First-principles data

According to r²SCAN, Ta2V3Fe [R-3m, rhombohedral] has an average QTAIM atomic volume of Ta of 17.1 Å³, an average QTAIM atomic volume of V of 12.2 Å³ and an average QTAIM atomic volume of Fe of 15.6 Å³.
According to r²SCAN, BaSrPd3P3 [Immm, orthorhombic] has an average QTAIM atomic volume of Ba of 23.6 Å³, an average QTAIM atomic volume of Sr of 17.5 Å³, an average QTAIM atomic volume of Pd of 19.7 Å³ and an average QTAIM atomic volume of P of 19.8 Å³.
According to r²SCAN+U, sodium nickel fluoride (NaNiF3) [Pnma, orthorhombic] has an average QTAIM atomic volume of Na of 7.9 Å³, an average QTAIM atomic volume of Ni of 8.7 Å³ and an average QTAIM atomic volume of F of 13.3 Å³.
According to r²SCAN, Zn2PaNpO8 [C2/m, monoclinic] has an average QTAIM atomic volume of Zn of 9.6 Å³, an average QTAIM atomic volume of Pa of 15.9 Å³, an average QTAIM atomic volume of Np of 13.5 Å³ and an average QTAIM atomic volume of O of 13.3 Å³.
According to r²SCAN, W3RuIr2 [P4/mmm, tetragonal] has an average QTAIM atomic volume of W of 13.5 Å³, an average QTAIM atomic volume of Ru of 15.2 Å³ and an average QTAIM atomic volume of Ir of 16.8 Å³.
At the r²SCAN level, La4Pt2Bi [Cmcm] shows an average QTAIM atomic volume of La of 26.4 Å³, an average QTAIM atomic volume of Pt of 35.8 Å³ and an average QTAIM atomic volume of Bi of 48.3 Å³.
At the r²SCAN+rVV10 level, CsLiThSe3 [Cmcm, orthorhombic] shows an average QTAIM atomic volume of Cs of 38.4 Å³, an average QTAIM atomic volume of Li of 3.6 Å³, an average QTAIM atomic volume of Th of 22.1 Å³ and an average QTAIM atomic volume of Se of 40.8 Å³.
At the r²SCAN+rVV10 level, Hg2AsBr [Pmma, orthorhombic] shows an average QTAIM atomic volume of Hg of 28.1 Å³, an average QTAIM atomic volume of As of 27.0 Å³ and an average QTAIM atomic volume of Br of 36.1 Å³.